First-principles data

Calculations on Al4NPAs2 (I-42m) with mBEEF yield a conduction-band effective mass of 0.24 m_0.

With HSE06, we obtain for Al5P3As2(100) surface (C2, no. 5) (thickness t = 17.6 Å) a calculated lowest direct bandgap of 1.437 eV.